Simulation summary

rhombohedral NiSiO3 in R-3, #148; r²SCAN+U; net moment: 0.0 μB per atom
trigonal CdGeTeSe in P3m1, #156; r²SCAN+rVV10; net moment: 0.0 μB per atom
orthorhombic CaLu3CO3 in Pmmm, #47; r²SCAN; net moment: 0.0 μB per atom
MgCo2B2 in I4/mmm; r²SCAN; net moment: 0.0 μB per atom
orthorhombic YTc5Si in Amm2, #38; r²SCAN; net moment: 0.0 μB per atom
rhombohedral Bi2FeGaO6 in R3, #146; r²SCANh; net moment: 0.0 μB per atom
monoclinic InGa2N3 in Cc, #9; r²SCAN+rVV10; net moment: 0.0 μB per atom
orthorhombic ZnGa3GeP5 in C2221, #20; r²SCAN; net moment: 0.0 μB per atom
monoclinic Ta3W2B5 in C2/c, #15; r²SCAN; net moment: 0.0 μB per atom
monoclinic NaHoF4 in C2, #5; r²SCAN (remark: 4f moments left out); net moment: 0.0 μB per atom
orthorhombic V2Cr2C3 in Cmcm, #63; r²SCAN (remark: the magnetic order is undecided); net moment: 0.0 μB per atom
zinc blende BePo in F-43m, #216; r²SCAN+rVV10; net moment: 0.0 μB per atom
Fe2Te3Se in Pm; r²SCAN+rVV10; net moment: 0.0 μB per atom
orthorhombic Zn2PtO4 in Imma, #74; r²SCAN; net moment: 0.0 μB per atom
L12 VRh3; r²SCAN; net moment: 0.0 μB per atom
orthorhombic Pd2Te in Pnma, #62; r²SCAN; net moment: 0.0 μB per atom